Computed values

| formula | case | theory | remark | ⁶⁷Zn quadrupolar coupling constant C_Q [MHz] | η$_{Q}$ |
|---|---|---|---|---|---|
| InGaZnO$_{4}$ in the amorphous phase | Zn atom (bonded to 5 O; to 4 O without the defect; 3.77 Å from the defect) at an O vacancy (charge +2; the missing O was bonded to 1 In, 1 Ga and 1 Zn; nearest metals In at 2.1 Å, Ga at 2.3 Å, Zn at 2.4 Å, In at 3.0 Å and In at 3.4 Å) | r2SCAN | such values missed their lab check; a learned potential made the glass | 32.7 | 0.88 |